Calculated properties

Q: What does LC-ωPBE-D3(BJ)/SMD//B3LYP-D4 give for the Sn–O bond-breaking reaction between HF₂⁻ and SnF₃-OSi(OH)₃ (tin silicate in the cluster approximation) under aqueous conditions (3 further explicit waters, etchant at 1 mol/L, a path on which the metal first binds the new group) (remark: this method missed its lab check; includes the metal's uptake of water; the metal may hold too few waters; forms with a further bridge, which can be much lower, were left out)?
A: The ΔG of INT3 vs. separated reactants (bond intact, new ligand other than H2O on the metal, 25 °C) is -151.6 kJ/mol, the fourth transition-state free energy with respect to infinitely separated reactants (tin–oxygen bond cleavage, 25 °C) is -95.4 kJ/mol and the ΔG(separated reactants → product complex) at 25 °C is -160.6 kJ/mol.

Task: estimate the LC-ωPBE-D3(BJ)/SMD//B3LYP-D4 result for B–N bond rupture of B(NH₂)₂–NHB(NH₂)₂, a boron nitride cluster model, by acid hydrolysis with water-solvated H₃O⁺ (3 further explicit waters, etchant at 1 mol/L, associative path) (remark: this method missed its lab check).
Answer: Gibbs free energy of the third intermediate (adduct) relative to the separated reactants at 25 °C -70.0 kJ/mol, Gibbs free energy of the fourth intermediate (adduct) relative to the separated reactants at 25 °C -31.2 kJ/mol, Gibbs energy change from the separated reactants to the fifth intermediate (adduct) at 25 °C -51.0 kJ/mol, ΔG‡ of the B-N bond-breaking transition state TS6 with respect to the separated reactants at 25 °C -12.6 kJ/mol and ΔG(separated reactants → product complex) at 25 °C -40.4 kJ/mol

Task: estimate the ωB97M-V/SMD//B3LYP-D4 result for the aqueous cleavage of the Si-N bond of SiF3-NHSi(NH2)3 (a cluster model of silicon nitride) by F⁻ (3 further explicit waters, etchant at 1 mol/L, associative path) (remark: this method missed its lab check).
Answer: Gibbs free energy of the third intermediate (adduct) relative to the separated reactants at 25 °C -2.7 kJ/mol, Gibbs free energy change at 25 °C from the separated reactants to transition state 4 (H-transfer step) 15.8 kJ/mol, Gibbs free energy of the fourth intermediate (adduct) relative to the separated reactants at 25 °C -52.0 kJ/mol, G(TS5, Si–N cleavage) − G(separated reactants) at 25 °C -24.0 kJ/mol and ΔG(separated reactants → product complex) at 25 °C -49.4 kJ/mol

Task: estimate the LC-ωPBE-D3(BJ)/SMD//B3LYP-D4 result for the aqueous cleavage of the Y-O bond of YCl2(H2O)-OY(OH)2(H2O) (a cluster model of Y2O3) by H3PO4 (3 further explicit waters, etchant at 1 mol/L, a path on which the metal first binds the new group) (remark: this method missed its lab check; includes the metal's uptake of water; the metal may hold too few waters; forms with a further bridge, which can be much lower, were left out).
Answer: ΔG of INT3 vs. separated reactants (bond intact, new ligand other than H2O on the metal, 25 °C) -149.1 kJ/mol and fourth transition-state free energy with respect to infinitely separated reactants (yttrium–oxygen bond cleavage, 25 °C) -142.8 kJ/mol

Task: estimate the DLPNO-CCSD(T)/CBS//B3LYP-D4 plus ωB97M-V/SMD solvation result for the aqueous cleavage of the Si-Si bond of SiH₂(NH₂)-SiH₃ (a cluster model of silicon-rich nitride) by HF₂⁻ (3 further explicit waters, etchant at 1 mol/L, associative path) (remark: this method missed its lab check).
Answer: relative Gibbs energy of IM3 at 25 °C (bond broken, new group bound to the center, separated reactants = 0) -2.5 kJ/mol, Gibbs free energy change at 25 °C from the separated reactants to transition state 4 (H-transfer step) 17.8 kJ/mol and ΔG(separated reactants → product complex) at 25 °C -123.6 kJ/mol

Task: estimate the PBE0-D3(BJ)/SMD//B3LYP-D4 result for aqueous-phase acidic hydrolysis of the silicon–nitrogen bond by H₃O⁺ in silicon nitride modeled as the Si(NHSiH₃)(OH)₂-NHSiH₃ cluster (3 further explicit waters, etchant at 1 mol/L, associative path) (remark: this method missed its lab check).
Answer: Gibbs free energy of the third intermediate (adduct) relative to the separated reactants at 25 °C 42.7 kJ/mol and Gibbs free energy of the fourth intermediate (adduct) relative to the separated reactants at 25 °C -0.9 kJ/mol

Q: What does ωB97M-V/SMD//B3LYP-D4 give for Ge–O bond cleavage in Ge(OH)F₂-OSiH₃ (a cluster model of SiGe oxide) by aqueous OH⁻ (3 further explicit waters, etchant at 1 mol/L, associative path) (remark: this method missed its lab check)?
A: The Gibbs free energy of the third intermediate (adduct) relative to the separated reactants at 25 °C is -76.3 kJ/mol, the Gibbs free energy of the fourth transition state (2 H transfers) relative to the separated reactants at 25 °C is -41.9 kJ/mol, the Gibbs free energy of the fourth intermediate (adduct) relative to the separated reactants at 25 °C is -62.2 kJ/mol, the G(TS5, Ge–O cleavage) − G(separated reactants) at 25 °C is -60.0 kJ/mol and the ΔG(separated reactants → product complex) at 25 °C is -91.3 kJ/mol.

Task: estimate the ωB97M-V/C-PCM//B3LYP-D4 result for the breaking of the Si-N bond of Si(OSiH₃)₂(NH₂)-NHSiH₃ by HF together with HCl in water (silicon oxynitride cluster model) (3 further explicit waters, etchant at 1 mol/L, its parts already together, associative path) (remark: this method missed its lab check).
Answer: Gibbs free energy of the third intermediate (adduct) relative to the separated reactants at 25 °C -80.1 kJ/mol, fourth transition-state free energy with respect to infinitely separated reactants (silicon–nitrogen bond cleavage, 25 °C) -50.4 kJ/mol and ΔG(separated reactants → product complex) at 25 °C -105.7 kJ/mol

Task: estimate the r2SCAN-D4/SMD//B3LYP-D4 result for the aqueous cleavage of the Si-N bond of Si(CH3)(NH2)2-NHSiH3 (a cluster model of SiCN) by HF2⁻ with NH4⁺ (3 further explicit waters, etchant at 1 mol/L, its parts already together, associative path) (remark: this method missed its lab check).
Answer: Gibbs free energy of the third intermediate (adduct) relative to the separated reactants at 25 °C -38.6 kJ/mol, Gibbs free energy change at 25 °C from the separated reactants to transition state 4 (H-transfer step) -24.1 kJ/mol, Gibbs free energy of the fourth intermediate (adduct) relative to the separated reactants at 25 °C -20.2 kJ/mol, G(TS5) − G(separated reactants) for H transfer at 25 °C -9.5 kJ/mol, Gibbs energy change from the separated reactants to the fifth intermediate (adduct) at 25 °C -7.9 kJ/mol and ΔG‡ of the Si-N bond-breaking transition state TS6 with respect to the separated reactants at 25 °C -5.5 kJ/mol

Q: What does ωB97M-V/SMD//B3LYP-D4 give for the aqueous cleavage of the Si-O bond of Si(C6H5)(OH)2-OSiH3 (a cluster model of a low-k film or a silane's monolayer) by HF with H3O⁺ (3 further explicit waters, etchant at 1 mol/L, its parts already together, associative path) (remark: this method missed its lab check)?
A: The Gibbs free energy of the third intermediate (adduct) relative to the separated reactants at 25 °C is 33.9 kJ/mol and the ΔG(separated reactants → product complex) at 25 °C is 3.7 kJ/mol.

Task: estimate the ωB97M-V/C-PCM//B3LYP-D4 result for the aqueous cleavage of the Si-O bond of SiF3-OSn(OH)3 (a cluster model of a silicate of Sn) by OH⁻ (3 further explicit waters, etchant at 1 mol/L, associative path) (remark: this method missed its lab check; includes the metal's uptake of water; the metal may hold too few waters; forms with a further bridge, which can be much lower, were left out).
Answer: Gibbs free energy of the third intermediate (adduct) relative to the separated reactants at 25 °C -122.6 kJ/mol, Gibbs free energy of the fourth intermediate (adduct) relative to the separated reactants at 25 °C -118.5 kJ/mol, G(TS5, Si–O cleavage) − G(separated reactants) at 25 °C -93.3 kJ/mol and ΔG(separated reactants → product complex) at 25 °C -112.0 kJ/mol

Q: What does r2SCAN-D4/SMD//B3LYP-D4 give for Si–N bond cleavage in the silicon oxynitride cluster model Si(OSiH₃)(NH₂)₂-NHSiH₃ by H₂F₃⁻ in aqueous solution (3 further explicit waters, etchant at 1 mol/L, associative path) (remark: this method missed its lab check)?
A: The Gibbs free energy of the third intermediate (adduct) relative to the separated reactants at 25 °C is -89.5 kJ/mol, the Gibbs free energy of the fourth intermediate (adduct) relative to the separated reactants at 25 °C is -52.2 kJ/mol, the G(TS5) − G(separated reactants) for H transfer at 25 °C is -51.1 kJ/mol, the Gibbs energy change from the separated reactants to the fifth intermediate (adduct) at 25 °C is -47.8 kJ/mol, the ΔG‡ of the Si-N bond-breaking transition state TS6 with respect to the separated reactants at 25 °C is -33.9 kJ/mol and the ΔG(separated reactants → product complex) at 25 °C is -108.1 kJ/mol.

Task: estimate the r2SCAN-D4/SMD//B3LYP-D4 result for HF₂⁻-induced splitting of ScCl₂(H₂O)-OSc(OH)₂(H₂O) (Sc₂O₃ model cluster) at its Sc–O bond under aqueous conditions (3 further explicit waters, etchant at 1 mol/L, a path on which the metal first binds the new group) (remark: this method missed its lab check; includes the metal's uptake of water; the metal may hold too few waters; forms with a further bridge, which can be much lower, were left out).
Answer: ΔG of INT3 vs. separated reactants (bond intact, new ligand other than H2O on the metal, 25 °C) -133.4 kJ/mol, fourth transition-state free energy with respect to infinitely separated reactants (scandium–oxygen bond cleavage, 25 °C) -113.2 kJ/mol and ΔG(separated reactants → product complex) at 25 °C -138.2 kJ/mol

Task: estimate the r2SCAN-D4/SMD//B3LYP-D4 result for the aqueous cleavage of the Si-H bond of SiH2(NH2)-H (a cluster model of hydrogen-rich nitride or polysilazane) by HF2⁻ (3 further explicit waters, etchant at 1 mol/L, associative path) (remark: this method missed its lab check).
Answer: relative Gibbs energy of IM3 at 25 °C (bond broken, new group bound to the center, separated reactants = 0) 10.9 kJ/mol, Gibbs free energy change at 25 °C from the separated reactants to transition state 4 (H-transfer step) 17.6 kJ/mol and ΔG(separated reactants → product complex) at 25 °C -85.4 kJ/mol

Task: estimate the r2SCAN-D4/SMD//B3LYP-D4 result for the aqueous cleavage of the Si-O bond of SiF3-OSi(OH)3 (a cluster model of SiO2) by water (2 further explicit waters, in pure water, associative path) (remark: this method missed its lab check).
Answer: Gibbs free energy of the third intermediate (adduct) relative to the separated reactants at 25 °C 18.7 kJ/mol, fourth transition-state free energy with respect to infinitely separated reactants (silicon–oxygen bond cleavage, 25 °C) 27.8 kJ/mol and ΔG(separated reactants → product complex) at 25 °C 10.5 kJ/mol

Task: estimate the ωB97M-V/SMD//B3LYP-D4 result for the aqueous cleavage of the Si-N bond of SiF3-NHSiH3 (a cluster model of silicon nitride) by acid hydrolysis with H3O⁺ (2 further explicit waters, etchant at 1 mol/L, associative path) (remark: this method missed its lab check).
Answer: Gibbs free energy of the third intermediate (adduct) relative to the separated reactants at 25 °C -6.0 kJ/mol, free-energy change at 25 °C on going from the separated reactants to the fourth transition state (in which Si–O breaks and H is transferred) 31.5 kJ/mol, Gibbs free energy of the fourth intermediate (adduct) relative to the separated reactants at 25 °C 5.0 kJ/mol, Gibbs energy of the fifth transition state relative to the separated reactants (Si-N breaks and 2 H transfers, 25 °C) 26.2 kJ/mol and ΔG(separated reactants → product complex) at 25 °C -38.7 kJ/mol